{"compound": "ordered Sr0.5Ca0.5Ni2F6", "space_group": "C2/m", "method": "BLYP", "remark": "doubtful: it includes the strain energy of another functional's geometry", "energy of mixing from SrNi2F6 and CaNi2F6 in the P-31m structure [meV/atom]": 4.855}
{"compound": "Na3AuIn2", "space_group": "Fd-3m", "system": "neutral Au-on-Na antisite, 24-atom cell", "method": "DFT-LDA", "density of states within about 0.4 eV of the Fermi level [states/eV per atom]": 0.330}